First-principles data

In_Si in the outermost plane of the mixed Mo/Si-terminated tetragonal MoSi2(110) surface (In shifts off the site during geometry optimization) was studied in rev-vdW-DF2 (remark: this method missed its lab check on pure metals), where its substitution energy (In taken from gaseous InH3 minus 3/2 H2, Si returned to solid Si) equals -1.73 eV and its segregation energy (from the like site 4.5 Å deep, negative if this site is favored) equals -1.94 eV. Within RPBE on rescaled rev-vdW-DF2 geometries, a single Sb-for-Ti substitution 0.8 Å under the mixed Si–Ti termination of TiSi(210) (axes b < c < a, Sb relaxes off the site) (remark: the same calculation in rev-vdW-DF2 missed its lab check on pure metals) is found to have a substitution energy (Sb taken from gaseous SbH3 minus 3/2 H2, Ti returned to solid Ti) of 1.23 eV and a segregation energy (from the like site 5.1 Å deep, negative if this site is favored) of -2.60 eV. Within RPBE on rescaled rev-vdW-DF2 geometries, H_Ti in C49-TiSi2(021) (Si termination, site depth 4.5 Å) (axes a < c < b, H sits at the side of the vacancy, whose formation is included) (remark: the same calculation in rev-vdW-DF2 missed its lab check on pure metals; the real surface would probably be partly covered by its own adatoms) is found to have a substitution energy (H taken from gaseous ½ H2, Ti returned to solid Ti) of 3.71 eV. substitutional C on one Al site 5.7 Å below the Al-terminated NiAl(100) surface (C shifts off the site during geometry optimization) was studied in rev-vdW-DF2 (remark: this method missed its lab check on pure metals; the clean slab may be magnetic; a host atom moved far off its site; metastable, as a structure with a displaced host atom lies lower), where its substitution energy (C taken from gaseous CH4 minus 2 H2, Al returned to solid Al) equals 5.13 eV.